DFT results

Crystal & Space group & Case & Theory & Remark & Result \\
\hline
La₄PtAu₃Ge₈ & Cm & - & r²SCAN & - & calculated band gap 0.0 eV \\
Hf₅Sb₃ & Fmmm & neutral Hᵢ defect, 32-atom cell, Hf-rich & PBEsol & - & formation energy -0.8 eV \\
PdAu3In3Sn3 & P3m1 & - & PBEsol & - & density of states within about 0.2 eV of the Fermi level 0.349 states/eV per atom; shear modulus (Hill average) 23.38 GPa; Young's modulus (Hill average) 64.22 GPa; elastic constant C11 109.5 GPa; elastic constant C12 78.19 GPa; elastic constant C13 59.17 GPa \\
Hf₄NiSi & I422 & neutral V_Si defect, 24-atom cell, from the pure elements & PBEsol & - & formation energy 3.6 eV \\
SrNiCu2Ga4 & R-3m & - & HSE03 & - & density of states within about 0.2 eV of the Fermi level 0.296 states/eV per atom \\
(100)-oriented V₃Mo₈ surface & C2/m & 4.7 Å film & PBEsol & - & calculated band gap 0.0 eV \\
(100)-oriented ordered In₀.₈Ga₀.₂P surface & I4̄ & 13.7 Å film & PBEsol & - & electron affinity 3.8 eV \\
(001)-oriented CaLaAgTe₃ surface & P2₁/m & 9.5 Å film & HSE12s & - & electron affinity 3.9 eV \\
(100)-oriented TlCuBiCl₆ surface & C2 & 13.8 Å film & HSE06 & - & mean distance to the nearest neighbour 2.482 Å; distance between the film's outermost nuclei 13.08 Å; shortest distance between two atoms 2.217 Å \\
RbIF & - & thin film exposing the (101) face, about 8 Å thick (on the ordered crystal's own axes), with K for the outermost Rb & HSE06 & - & electron affinity 2.8 eV \\
Pd₉Ni₂Te & P4/mmm & Mn_Pd defect (site 2 of 4), 1 in 18 & HSE06 & - & net spin moment of the cell 13.8 μB; largest spin moment on one atom 4.377 μB \\
(110)-oriented Pt₂Ni₈Ga surface & C2/m & 3.5 Å film & r²SCAN & - & density of states within about 0.2 eV of the Fermi level 0.857 states/eV per atom; spin polarisation near the Fermi level -53.56 %; largest spin moment on one atom 0.929 μB \\
(010)-oriented Li₂UTe₃ surface & C2/m & 12.7 Å film & r²SCAN & - & largest spin moment on one atom 2.319 μB \\
(110)-oriented Ir₂ZnAl surface & Fm3̄m & 10.6 Å film & optB88-vdW & - & work function 4.9 eV \\
(100)-oriented ordered Hg₀.₄Zn₀.₆S surface & Imm2 & 7.8 Å film & PBEsol & - & surface energy 0.4 J/m2 \\
NbCoSi & P4/nmm & In substituting for Si, 1 in 8 & SOGGA & doubtful: it includes the strain energy of another functional's geometry & substitution energy 3.5 eV \\